Relaxed structures from a DFT study of a C dangling bond (backed by three Si) near the interface of SiO2 on the polar faces of 4H-SiC

They can include metastable forms and reference structures, such as a clean host or a free molecule. Learned potentials proposed many of the starting structures, and made any amorphous part.

A reaction's end (C91H11NO63Si120), relaxed in r2SCAN:
286
Lattice="11.0972 0 0 -0.4268 11.089 0 -0.8096 0.6209 25.9901" pbc="T T T"
C 4.056 4.628 0.502
C 4.939 1.627 0.645
C 3.162 7.605 0.632
C 10.845 0.105 0.736
C 7.954 1.039 0.748
C 1.879 2.402 0.721
C 0.959 5.299 0.748
C 6.155 6.849 0.698
C 8.269 9.015 0.697
C 2.316 10.548 0.75
C 10.015 3.035 0.776
C 7.028 3.88 0.785
C 9.172 6.054 0.813
C 0.18 8.278 0.8
C 5.3 9.803 0.771
Si 3.631 2.895 1.236
Si 2.748 5.84 1.183
Si 5.734 5.119 1.296
Si 4.874 8.073 1.326
Si 1.891 8.807 1.341
Si 7.03 10.314 1.263
Si 1.451 0.662 1.357
Si 6.595 2.168 1.363
Si 0.59 3.569 1.414
Si 8.736 4.301 1.388
Si -0.236 6.581 1.444
Si 7.848 7.312 1.355
Si 9.979 9.494 1.365
Si 4.033 11.034 1.354
Si 9.632 1.355 1.489
C 2.748 5.835 3.132
C 1.47 0.669 3.245
C 6.591 2.147 3.245
C 3.621 2.892 3.167
C 5.725 5.106 3.197
C 7.872 7.315 3.236
C 4.876 8.066 3.212
C 1.902 8.799 3.229
C 7.031 10.306 3.187
C 4.034 11.03 3.235
C 9.604 1.382 3.327
C 0.616 3.61 3.279
C 8.735 4.349 3.263
C -0.231 6.57 3.294
C 9.998 9.519 3.25
Si 5.309 3.383 3.849
Si 2.342 4.12 3.828
Si 4.448 6.336 3.825
Si 6.589 8.567 3.835
Si 6.17 0.423 3.861
Si 3.185 1.173 3.852
Si 0.21 1.89 3.92
Si 8.299 2.626 3.892
Si 10.439 4.843 3.9
Si 7.437 5.588 3.855
Si 1.492 7.067 3.852
Si 9.577 7.805 3.889
Si 3.605 9.302 3.861
Si 0.618 10.025 3.872
Si 8.725 10.747 3.894
C 5.314 3.379 5.749
C 2.345 4.123 5.738
C 7.443 5.593 5.747
C 4.454 6.341 5.73
C 1.493 7.071 5.748
C 6.59 8.563 5.736
C 6.17 0.414 5.754
C 3.185 1.17 5.757
C 0.202 1.894 5.795
C 8.299 2.629 5.772
C 10.442 4.848 5.776
C 9.584 7.808 5.772
C 3.608 9.301 5.757
C 0.622 10.029 5.769
C 8.724 10.753 5.777
Si 1.483 0.667 6.404
Si 9.58 1.393 6.389
Si 6.587 2.135 6.38
Si 3.614 2.89 6.389
Si 0.641 3.627 6.385
Si 8.728 4.359 6.378
Si 5.731 5.11 6.365
Si 2.763 5.843 6.385
Si -0.217 6.578 6.376
Si 7.865 7.326 6.365
Si 4.885 8.065 6.373
Si 1.908 8.797 6.389
Si 10.011 9.532 6.4
Si 7.016 10.276 6.396
Si 4.037 11.024 6.39
C 5.729 5.114 8.249
C 7.865 7.334 8.242
C 1.482 0.671 8.294
C 9.58 1.393 8.262
C 6.585 2.128 8.264
C 3.616 2.887 8.289
C 0.647 3.629 8.263
C 8.733 4.359 8.255
C 2.761 5.844 8.283
C -0.21 6.584 8.252
C 4.889 8.066 8.268
C 1.909 8.799 8.281
C 10.014 9.538 8.285
C 7.017 10.281 8.289
C 4.037 11.022 8.288
Si 6.995 3.86 8.845
Si 9.165 6.117 8.834
Si 7.878 0.919 8.921
Si 4.886 1.653 8.943
Si 1.913 2.403 8.929
Si 10.042 3.108 8.857
Si 4.036 4.61 8.922
Si 1.055 5.349 8.916
Si 6.167 6.834 8.895
Si 3.191 7.569 8.921
Si 0.201 8.304 8.907
Si 8.3 9.048 8.909
Si 5.312 9.786 8.926
Si 2.335 10.525 8.92
Si -0.661 11.268 8.914
C 10.055 3.099 10.719
C 6.989 3.852 10.696
C 9.166 6.124 10.684
C 7.883 0.926 10.832
C 1.912 2.413 10.836
C 4.042 4.613 10.83
C 1.056 5.347 10.827
C 6.17 6.834 10.792
C 3.197 7.573 10.827
C 0.198 8.3 10.799
C 8.3 9.049 10.805
C 5.314 9.788 10.831
C 2.332 10.528 10.809
C -0.663 11.278 10.806
C 4.885 1.654 10.872
Si 8.736 4.359 11.114
Si 1.477 0.679 11.419
Si 5.776 5.097 11.399
Si -0.253 6.566 11.409
Si 7.886 7.304 11.4
Si 1.901 8.804 11.429
Si 10.018 9.547 11.407
Si 9.592 1.43 11.461
Si 6.611 2.168 11.459
Si 3.606 2.905 11.506
Si 0.608 3.626 11.465
Si 2.769 5.849 11.463
Si 4.906 8.065 11.472
Si 7.025 10.284 11.45
Si 4.027 11.003 11.486
C 8.745 4.345 12.839
C 1.483 0.682 13.276
C 5.821 5.085 13.279
C -0.28 6.54 13.312
C 7.906 7.277 13.299
C 1.884 8.802 13.304
C 10.022 9.564 13.278
C 7.026 10.286 13.34
C 9.591 1.459 13.441
C 6.626 2.182 13.392
C 0.571 3.632 13.419
C 2.79 5.865 13.369
C 4.925 8.061 13.416
C 4.026 10.987 13.408
C 3.59 2.925 13.47
Si 7.642 5.444 13.813
Si 8.361 2.885 13.896
Si 10.201 4.799 13.867
Si 4.562 6.305 13.934
Si 1.427 7.079 13.909
Si 9.601 7.822 13.864
Si 0.624 10.051 13.9
Si 8.735 10.785 13.941
Si 6.175 0.435 13.976
Si 3.17 1.152 13.973
Si 0.233 1.88 14.004
Si 5.355 3.417 13.971
Si 2.255 4.2 14.048
Si 6.668 8.534 13.979
Si 3.564 9.224 14.04
C 8.725 4.412 15.164
H 1.265 7.154 15.356
O 9.544 7.958 15.496
O 0.678 10.22 15.547
O 6.059 0.445 15.592
O 2.968 1.033 15.606
O 5.522 3.627 15.604
O 4.807 6.17 15.564
O 6.995 8.577 15.614
O 8.741 10.534 15.575
O 0.441 1.669 15.666
O 2.007 4.488 15.665
O 3.341 8.96 15.659
Si 8.495 9.024 16.145
Si 1.541 0.553 16.235
H 8.704 4.454 16.25
Si 5.202 4.918 16.529
H 10.411 1.772 17.085
Si 2.42 5.149 17.094
O 2.473 6.763 17.09
Si 3.097 8.262 17.117
Si 6.231 0.771 17.152
O 7.456 1.812 17.307
O 3.894 4.573 17.416
O 6.29 5.287 17.66
O 8.771 8.985 17.712
O 4.896 1.48 17.757
O 4.555 8.209 17.8
O 1.236 11.512 17.836
O 10.023 1.547 17.943
O 6.095 10.432 17.878
O 2.093 9.108 18.065
O 1.513 4.612 18.318
Si 8.615 2.169 18.378
O 8.736 3.79 18.53
Si 5.598 9.091 18.647
O 8.959 6.501 18.69
Si 8.406 8.007 18.942
Si 1.494 10.329 18.944
O 6.794 8.082 19.045
Si 4.561 2.236 19.156
O 2.994 2.616 19.284
Si 5.89 5.06 19.257
O 5.487 3.509 19.433
Si 8.71 5.102 19.484
Si 1.892 3.734 19.638
H 4.842 5.964 19.718
O 0.085 10.02 19.661
O 8.166 1.45 19.758
O 4.891 9.574 20.004
O 7.235 5.256 20.137
O 0.521 3.052 20.155
O 2.536 10.666 20.16
O 4.973 1.184 20.304
O 9.061 8.602 20.28
O 9.806 4.915 20.65
Si 4.08 10.78 20.684
Si -0.992 9.706 20.824
O 2.451 4.682 20.862
Si 8.685 1.183 21.261
Si -0.51 3.637 21.271
O 9.272 11.006 21.308
H 1.57 1.049 21.605
O 9.53 2.505 21.683
O 1.036 6.714 21.741
H 1.066 1.012 22.146
O -0.235 9.037 22.092
O 7.367 0.936 22.184
Si 1.663 5.275 22.155
O 4.529 10.694 22.242
O 0.432 4.231 22.476
Si 0.169 7.634 22.757
Si 5.658 11.54 23.064
O 9.931 6.795 23.19
O 2.535 5.536 23.496
O 5.298 1.619 23.826
O 8.872 4.435 24.094
O 1.114 7.874 24.055
O 9.574 1.9 24.205
O 4.029 3.672 24.206
O 2.733 1.454 24.332
O 5.093 5.946 24.318
O 3.914 8.113 24.27
O 6.647 8.239 24.264
O 2.366 10.04 24.322
O 8.751 10.273 24.339
O 6.204 10.668 24.299
O 0.01 11.262 24.328
Si 9.548 5.89 24.469
Si 3.67 5.163 24.604
H 1.391 2.668 24.65
Si 4.124 2.183 24.75
Si 5.316 7.478 24.82
Si 2.422 8.497 24.77
Si 7.321 9.641 24.831
Si 1.514 11.257 24.899
Si 9.614 11.587 24.858
Si 8.81 3.085 25.028
H 0.781 4.152 24.975
N 0.785 3.185 25.269
O -0.136 5.795 25.299
O 8.466 6.731 25.345
O 7.406 2.176 25.357
H 6.252 4.48 25.682
H -0.651 8.844 25.695
H 4.459 10.431 25.667

A reaction's end (C91H11NO63Si120), relaxed in HSE06:
286
Lattice="11.0972 0 0 -0.4268 11.089 0 -0.8096 0.6209 25.9901" pbc="T T T"
C 4.061 4.627 0.52
C 3.17 7.617 0.647
C 4.945 1.631 0.685
C 0.973 5.294 0.743
C 6.157 6.856 0.719
C 8.274 9.025 0.72
C 10.848 0.109 0.798
C 7.969 1.041 0.752
C 1.891 2.375 0.786
C 10.019 3.046 0.812
C 7.037 3.885 0.797
C 9.187 6.061 0.823
C 0.185 8.285 0.825
C 5.309 9.812 0.802
C 2.323 10.551 0.793
Si 2.755 5.846 1.19
Si 3.631 2.892 1.257
Si 5.738 5.123 1.309
Si 4.878 8.08 1.348
Si 7.037 10.322 1.291
Si 1.463 0.654 1.404
Si 6.606 2.172 1.377
Si 0.611 3.573 1.407
Si 8.741 4.314 1.409
Si 7.855 7.315 1.364
Si 1.898 8.812 1.366
Si 9.982 9.493 1.399
Si 4.038 11.036 1.387
Si 9.635 1.361 1.523
Si -0.223 6.579 1.454
C 2.754 5.837 3.139
C 3.625 2.893 3.18
C 5.731 5.106 3.208
C 7.879 7.314 3.245
C 4.881 8.067 3.23
C 7.038 10.308 3.207
C 1.472 0.662 3.28
C 6.601 2.147 3.257
C 0.623 3.604 3.281
C 8.74 4.352 3.278
C -0.218 6.566 3.304
C 1.909 8.798 3.251
C 10.002 9.515 3.276
C 4.04 11.031 3.262
C 9.605 1.384 3.353
Si 2.346 4.121 3.835
Si 4.452 6.336 3.834
Si 6.595 8.567 3.845
Si 6.176 0.424 3.876
Si 3.189 1.174 3.871
Si 0.215 1.89 3.936
Si 8.303 2.629 3.906
Si 5.314 3.382 3.856
Si 10.449 4.839 3.905
Si 7.441 5.59 3.864
Si 1.501 7.066 3.864
Si 9.585 7.798 3.9
Si 3.61 9.301 3.879
Si 0.622 10.02 3.894
Si 8.729 10.745 3.913
C 2.349 4.121 5.743
C 4.458 6.339 5.735
C 6.594 8.562 5.742
C 6.175 0.413 5.764
C 3.189 1.169 5.77
C 0.206 1.893 5.806
C 8.301 2.628 5.782
C 5.317 3.377 5.753
C 10.447 4.845 5.78
C 7.446 5.592 5.753
C 1.498 7.068 5.756
C 9.589 7.803 5.779
C 3.612 9.3 5.769
C 0.626 10.025 5.785
C 8.728 10.75 5.79
Si 1.486 0.664 6.411
Si 9.583 1.391 6.393
Si 6.59 2.134 6.385
Si 3.618 2.889 6.394
Si 0.645 3.625 6.388
Si 8.732 4.358 6.379
Si 5.733 5.108 6.366
Si 2.767 5.84 6.389
Si -0.211 6.574 6.377
Si 7.868 7.324 6.368
Si 4.889 8.063 6.376
Si 1.912 8.794 6.396
Si 10.015 9.527 6.406
Si 7.019 10.273 6.403
Si 4.042 11.022 6.397
C 5.731 5.111 8.246
C 7.866 7.332 8.241
C 1.484 0.668 8.297
C 9.582 1.389 8.262
C 6.586 2.124 8.264
C 3.619 2.884 8.289
C 0.65 3.627 8.262
C 8.736 4.357 8.254
C 2.765 5.84 8.284
C -0.206 6.58 8.25
C 4.892 8.063 8.269
C 1.912 8.795 8.284
C 10.016 9.533 8.287
C 7.019 10.278 8.291
C 4.04 11.019 8.291
Si 6.996 3.857 8.836
Si 9.168 6.115 8.827
Si 7.879 0.916 8.918
Si 4.888 1.65 8.942
Si 1.915 2.4 8.927
Si 10.045 3.104 8.851
Si 4.039 4.607 8.919
Si 1.058 5.345 8.913
Si 6.169 6.83 8.89
Si 3.194 7.564 8.918
Si 0.203 8.299 8.904
Si 8.301 9.045 8.907
Si 5.313 9.783 8.925
Si 2.337 10.521 8.918
Si -0.659 11.265 8.911
C 10.057 3.093 10.708
C 6.988 3.848 10.683
C 9.167 6.121 10.672
C 7.883 0.922 10.825
C 1.913 2.409 10.828
C 4.043 4.608 10.822
C 1.057 5.342 10.819
C 6.171 6.83 10.784
C 3.199 7.567 10.82
C 0.199 8.294 10.791
C 8.299 9.045 10.799
C 5.314 9.784 10.826
C 2.333 10.524 10.804
C -0.664 11.274 10.799
C 4.885 1.65 10.866
Si 8.737 4.354 11.089
Si 1.477 0.675 11.405
Si 6.611 2.164 11.446
Si 5.777 5.092 11.385
Si -0.253 6.56 11.396
Si 7.887 7.298 11.387
Si 1.902 8.799 11.416
Si 10.018 9.542 11.393
Si 7.024 10.28 11.441
Si 9.592 1.425 11.452
Si 3.606 2.9 11.497
Si 0.607 3.62 11.454
Si 2.77 5.843 11.451
Si 4.907 8.059 11.462
Si 4.027 10.999 11.478
C 8.745 4.339 12.812
C 1.48 0.678 13.26
C 5.824 5.08 13.262
C -0.28 6.53 13.293
C 7.905 7.268 13.281
C 1.884 8.796 13.288
C 10.02 9.557 13.259
C 7.022 10.282 13.33
C 9.587 1.453 13.424
C 6.628 2.179 13.371
C 0.567 3.624 13.401
C 2.79 5.859 13.354
C 4.926 8.055 13.401
C 4.025 10.982 13.398
C 3.587 2.92 13.454
Si 10.199 4.791 13.84
Si 7.644 5.435 13.788
Si 9.601 7.813 13.841
Si 8.361 2.881 13.868
Si 5.355 3.413 13.948
Si 4.563 6.297 13.915
Si 1.425 7.072 13.889
Si 0.622 10.045 13.875
Si 8.734 10.776 13.923
Si 6.172 0.437 13.963
Si 3.164 1.147 13.957
Si 0.227 1.872 13.987
Si 2.25 4.194 14.026
Si 6.67 8.527 13.959
Si 3.563 9.218 14.022
C 8.725 4.405 15.128
H 1.258 7.15 15.335
O 4.811 6.156 15.541
O 9.545 7.945 15.469
O 0.671 10.213 15.517
O 6.052 0.489 15.578
O 2.95 1.03 15.587
O 0.423 1.656 15.648
O 5.526 3.619 15.577
O 1.985 4.477 15.638
O 7.001 8.565 15.589
O 3.348 8.954 15.639
O 8.742 10.518 15.552
Si 8.498 9.008 16.118
Si 1.525 0.542 16.208
H 8.709 4.445 16.213
Si 5.189 4.9 16.502
O 2.494 6.745 17.032
Si 6.205 0.785 17.144
H 10.369 1.769 17.088
Si 2.411 5.14 17.057
Si 3.066 8.257 17.088
O 7.425 1.821 17.337
O 3.876 4.543 17.371
O 6.257 5.266 17.648
O 8.777 8.96 17.682
O 4.868 1.472 17.768
O 4.485 8.261 17.841
O 6.076 10.434 17.831
O 1.215 11.479 17.807
O 9.992 1.565 17.952
O 1.975 9.043 17.983
O 1.503 4.654 18.297
Si 8.586 2.18 18.399
O 8.699 3.799 18.551
Si 5.593 9.111 18.632
O 8.932 6.494 18.716
Si 8.391 8.009 18.923
Si 1.467 10.275 18.893
O 6.78 8.08 18.986
Si 4.493 2.241 19.149
Si 5.826 5.058 19.236
O 2.924 2.631 19.253
O 5.413 3.514 19.433
Si 8.643 5.106 19.506
Si 1.843 3.77 19.618
H 4.777 5.975 19.673
O 0.076 10.03 19.668
O 8.151 1.471 19.788
O 4.993 9.626 20.024
O 2.583 10.553 20.04
O 0.436 3.136 20.105
O 7.16 5.264 20.127
O 4.865 1.21 20.326
O 9.034 8.625 20.254
O 9.693 4.913 20.71
Si 4.07 10.768 20.665
Si 10.09 9.703 20.823
O 2.417 4.673 20.863
H 1.236 1.177 21.022
Si 8.662 1.176 21.286
Si -0.563 3.657 21.281
O 9.246 10.997 21.31
O 9.539 2.476 21.727
O 1.058 6.711 21.773
N 1.648 1.098 21.939
H 2.517 1.613 21.907
O -0.267 9.007 22.08
O 7.341 0.947 22.217
Si 1.65 5.256 22.174
O 4.506 10.691 22.225
O 0.4 4.231 22.471
H 1.049 1.605 22.574
Si 0.193 7.642 22.776
Si 5.616 11.526 23.074
O 9.981 6.785 23.237
O 2.536 5.479 23.509
O 5.215 1.557 23.866
O 8.847 4.45 24.134
O 1.148 7.93 24.057
O 9.773 2.021 24.348
O 4.12 3.691 24.255
O 5.076 5.985 24.332
O 3.933 8.169 24.292
O 6.676 8.239 24.312
O 6.162 10.641 24.297
O 2.407 10.118 24.38
O 8.705 10.376 24.369
O -0.005 11.216 24.413
O 2.624 1.595 24.462
Si 9.6 5.869 24.502
Si 3.679 5.167 24.622
Si 4.089 2.201 24.799
Si 5.317 7.506 24.844
Si 2.444 8.561 24.789
Si 7.31 9.669 24.856
Si 1.506 11.309 24.94
Si 9.627 11.618 24.933
Si 8.81 3.113 25.079
O -0.09 5.662 25.321
O 7.459 2.134 25.366
O 8.557 6.751 25.381
H 1.001 3.004 25.683
H 6.258 4.489 25.693
H -0.642 8.863 25.721
H 4.467 10.447 25.7

A reaction's end (C91H11NO63Si120), relaxed in HSE06:
286
Lattice="11.0972 0 0 -0.4268 11.089 0 -0.8096 0.6209 25.9901" pbc="T T T"
C 4.054 4.629 0.515
C 3.158 7.607 0.649
C 4.941 1.628 0.664
C 1.879 2.404 0.741
C 6.151 6.852 0.718
C 8.265 9.022 0.716
C 10.845 0.11 0.762
C 7.956 1.047 0.762
C 10.014 3.037 0.803
C 7.026 3.883 0.804
C 0.956 5.301 0.76
C 9.173 6.058 0.821
C 0.178 8.282 0.822
C 5.301 9.808 0.788
C 2.315 10.552 0.773
Si 2.745 5.841 1.199
Si 3.631 2.897 1.252
Si 5.731 5.121 1.311
Si 4.87 8.077 1.342
Si 7.03 10.323 1.282
Si 1.45 0.667 1.379
Si 6.595 2.171 1.384
Si 0.591 3.572 1.435
Si 8.735 4.306 1.406
Si 7.847 7.315 1.368
Si 1.89 8.81 1.361
Si 9.976 9.497 1.384
Si 4.033 11.037 1.373
Si 9.631 1.358 1.513
Si -0.237 6.583 1.462
C 2.747 5.837 3.143
C 3.62 2.894 3.179
C 5.723 5.108 3.21
C 7.871 7.317 3.247
C 4.874 8.069 3.225
C 1.902 8.802 3.244
C 7.03 10.31 3.201
C 1.469 0.671 3.263
C 9.603 1.384 3.347
C 6.59 2.15 3.262
C 0.615 3.612 3.296
C 8.734 4.352 3.278
C -0.232 6.572 3.31
C 9.996 9.521 3.266
C 4.034 11.032 3.25
Si 2.343 4.122 3.839
Si 4.446 6.339 3.835
Si 6.588 8.57 3.844
Si 6.169 0.425 3.873
Si 3.185 1.176 3.864
Si 0.21 1.892 3.934
Si 8.298 2.629 3.904
Si 5.307 3.385 3.861
Si 10.438 4.845 3.912
Si 7.435 5.591 3.865
Si 1.492 7.069 3.863
Si 9.576 7.806 3.9
Si 3.604 9.304 3.873
Si 0.616 10.027 3.884
Si 8.723 10.748 3.907
C 2.345 4.124 5.745
C 4.453 6.343 5.736
C 6.588 8.565 5.741
C 6.169 0.415 5.762
C 3.184 1.171 5.765
C 0.202 1.895 5.805
C 8.298 2.63 5.781
C 5.313 3.381 5.756
C 10.441 4.85 5.785
C 7.441 5.595 5.754
C 1.493 7.072 5.755
C 9.583 7.809 5.779
C 3.607 9.303 5.765
C 0.621 10.03 5.778
C 8.723 10.753 5.786
Si 1.483 0.667 6.41
Si 9.579 1.394 6.392
Si 6.586 2.136 6.384
Si 3.614 2.891 6.395
Si 0.641 3.628 6.388
Si 8.726 4.36 6.381
Si 5.729 5.111 6.368
Si 2.763 5.844 6.39
Si -0.217 6.58 6.378
Si 7.863 7.328 6.367
Si 4.884 8.067 6.376
Si 1.907 8.798 6.393
Si 10.01 9.533 6.404
Si 7.014 10.277 6.402
Si 4.037 11.025 6.396
C 5.728 5.115 8.248
C 7.863 7.335 8.241
C 1.482 0.672 8.296
C 9.579 1.392 8.262
C 6.583 2.127 8.264
C 3.616 2.887 8.29
C 0.648 3.63 8.263
C 8.733 4.359 8.256
C 2.761 5.844 8.284
C -0.21 6.585 8.251
C 4.888 8.067 8.268
C 1.909 8.8 8.282
C 10.014 9.538 8.286
C 7.016 10.282 8.291
C 4.037 11.023 8.29
Si 6.993 3.86 8.839
Si 9.165 6.118 8.828
Si 7.877 0.92 8.919
Si 4.885 1.654 8.943
Si 1.913 2.403 8.928
Si 10.043 3.107 8.852
Si 4.036 4.61 8.92
Si 1.055 5.349 8.914
Si 6.166 6.834 8.891
Si 3.191 7.569 8.919
Si 0.201 8.304 8.904
Si 8.299 9.049 8.906
Si 5.311 9.787 8.924
Si 2.334 10.525 8.919
Si -0.661 11.269 8.912
C 10.057 3.096 10.71
C 6.987 3.851 10.686
C 9.166 6.125 10.673
C 7.883 0.926 10.826
C 1.912 2.413 10.831
C 4.042 4.612 10.823
C 1.056 5.346 10.82
C 6.17 6.834 10.785
C 3.197 7.572 10.821
C 0.198 8.299 10.792
C 8.299 9.049 10.798
C 5.313 9.788 10.826
C 2.332 10.528 10.805
C -0.664 11.278 10.8
C 4.884 1.654 10.868
Si 8.736 4.358 11.091
Si 1.476 0.679 11.408
Si 5.776 5.096 11.387
Si -0.253 6.564 11.397
Si 7.886 7.303 11.388
Si 1.901 8.803 11.419
Si 10.018 9.546 11.395
Si 7.024 10.284 11.44
Si 9.591 1.429 11.455
Si 6.61 2.168 11.45
Si 3.606 2.904 11.5
Si 0.608 3.625 11.457
Si 2.769 5.848 11.452
Si 4.906 8.064 11.463
Si 4.027 11.002 11.48
C 8.745 4.342 12.814
C 1.482 0.681 13.264
C 5.824 5.085 13.264
C -0.279 6.535 13.296
C 7.906 7.272 13.281
C 1.884 8.8 13.293
C 10.022 9.561 13.262
C 7.025 10.285 13.327
C 9.589 1.457 13.428
C 6.627 2.182 13.378
C 0.57 3.63 13.407
C 2.792 5.864 13.353
C 4.926 8.06 13.402
C 4.026 10.985 13.4
C 3.589 2.925 13.459
Si 10.199 4.796 13.842
Si 7.644 5.439 13.789
Si 9.602 7.817 13.843
Si 8.362 2.885 13.872
Si 4.563 6.303 13.916
Si 1.428 7.074 13.892
Si 0.623 10.05 13.882
Si 8.735 10.78 13.925
Si 6.175 0.436 13.964
Si 3.167 1.151 13.96
Si 0.231 1.877 13.991
Si 5.356 3.419 13.955
Si 2.254 4.201 14.034
Si 6.671 8.531 13.958
Si 3.563 9.222 14.029
C 8.726 4.41 15.13
H 1.268 7.143 15.338
O 4.81 6.169 15.543
O 9.546 7.948 15.472
O 0.675 10.219 15.526
O 6.066 0.459 15.579
O 2.958 1.031 15.59
O 0.435 1.662 15.65
O 5.524 3.634 15.584
O 2.003 4.493 15.647
O 7.001 8.568 15.588
O 3.343 8.956 15.647
O 8.743 10.519 15.554
Si 8.497 9.01 16.12
Si 1.535 0.547 16.216
H 8.708 4.451 16.215
Si 5.2 4.92 16.509
Si 6.228 0.768 17.142
H 10.407 1.785 17.072
Si 2.418 5.153 17.073
O 2.471 6.765 17.063
Si 3.088 8.263 17.104
O 7.456 1.798 17.315
O 3.891 4.579 17.391
O 6.282 5.285 17.643
O 4.895 1.474 17.747
O 8.768 8.96 17.686
O 4.534 8.222 17.807
O 1.23 11.495 17.817
O 10.025 1.566 17.93
O 6.083 10.426 17.856
O 2.07 9.094 18.046
O 1.52 4.627 18.306
Si 8.616 2.17 18.376
O 8.722 3.791 18.519
Si 5.594 9.094 18.64
O 8.953 6.492 18.697
Si 8.401 8 18.926
Si 1.49 10.318 18.929
O 6.791 8.085 19.027
Si 4.554 2.236 19.139
Si 5.88 5.055 19.237
O 2.992 2.63 19.263
O 5.483 3.504 19.409
Si 8.695 5.093 19.482
Si 1.895 3.748 19.625
H 4.829 5.957 19.699
O 0.091 10.019 19.667
O 8.187 1.455 19.762
O 4.914 9.589 20.004
O 0.525 3.066 20.139
O 7.219 5.251 20.124
O 2.546 10.649 20.133
O 4.953 1.192 20.294
O 9.059 8.603 20.255
O 9.781 4.889 20.652
Si 4.082 10.784 20.673
Si -0.994 9.694 20.818
O 2.453 4.688 20.852
Si 8.694 1.174 21.263
Si -0.505 3.627 21.263
O 9.262 10.984 21.307
H 1.601 1.052 21.603
O 9.563 2.478 21.691
O 1.043 6.705 21.756
O -0.247 9.01 22.083
O 7.369 0.942 22.181
H 1.106 1.017 22.154
Si 1.671 5.264 22.154
O 4.531 10.708 22.229
O 0.439 4.224 22.461
Si 0.174 7.623 22.767
Si 5.661 11.543 23.06
O 9.945 6.782 23.215
O 2.543 5.506 23.498
O 5.296 1.606 23.841
O 8.871 4.436 24.13
O 1.123 7.877 24.058
O 9.567 1.902 24.235
O 4.06 3.672 24.235
O 5.086 5.956 24.337
O 3.912 8.122 24.294
O 6.647 8.24 24.297
O 2.359 10.047 24.347
O 6.21 10.664 24.287
O 2.733 1.462 24.359
O 8.752 10.28 24.373
O 0.009 11.273 24.355
Si 9.554 5.886 24.496
Si 3.673 5.159 24.617
H 1.385 2.665 24.68
Si 4.131 2.181 24.769
Si 5.31 7.484 24.843
Si 2.42 8.504 24.787
Si 7.319 9.648 24.848
Si 1.513 11.265 24.924
Si 9.615 11.594 24.886
H 0.766 4.143 25.002
Si 8.81 3.084 25.06
N 0.782 3.179 25.301
O -0.135 5.79 25.33
O 7.407 2.18 25.394
O 8.48 6.732 25.371
H 6.249 4.481 25.701
H -0.652 8.85 25.718
H 4.463 10.437 25.685
